rVV10 run on In2ZrN2 in R-3m, #166 (remark: without LO-TO splitting) finished: ω_max(Γ) = 538 1/cm
DFT (PBEsol) run on ZnAl2Se4 in I-42m, #121 (remark: without LO-TO splitting) finished: ω_max(Γ) = 403 1/cm
PET-OMat-S (machine-learned potential) run on FePbF6 in R-3, #148, on the lattice of FeSnF6 (remark: without LO-TO splitting) finished: ω_max(Γ) = 456 1/cm
r²SCAN+rVV10 run on NbWTe4 in P2/m (remark: without LO-TO splitting) finished: ω_max(Γ) = 268 1/cm
DFT (PBEsol) run on GaAl3As3Sb in P3m1, -2.4% biaxial strain in the (0001) plane (remark: without LO-TO splitting) finished: ω_max(Γ) = 384 1/cm
optPBE-vdW run on AlB2-type ZrB2 in P6/mmm (remark: without LO-TO splitting) finished: ω_max(Γ) = 748 1/cm
PET-OMat-S (machine-learned potential) run on La2Ag3In in Cm, #8 (remark: without LO-TO splitting) finished: ω_max(Γ) = 147 1/cm
N12 run on ordered Cd0.5Hg0.5Se0.5Te0.5 in Pm, #6, +1.6% uniaxial strain along [001], other dimensions held (remark: without LO-TO splitting) finished: ω_max(Γ) = 159 1/cm
rVV10 run on HfSn2Te6 in P-3m1, #164, +1% biaxial strain in the (0001) plane (remark: without LO-TO splitting) finished: ω_max(Γ) = 158 1/cm
PET-OMAD-S (machine-learned potential) run on Li3Tl in Fm-3m, #225, +0.5% biaxial strain in the (111) plane (remark: without LO-TO splitting) finished: ω_max(Γ) = 345 1/cm
vdW-DF2 run on Hg2Cd3S4Se in R3m (remark: without LO-TO splitting) finished: ω_max(Γ) = 257 1/cm
DFT (PBEsol) run on Na3Mg2BiO6 in C2/m, #12 (remark: without LO-TO splitting) finished: ω_max(Γ) = 548 1/cm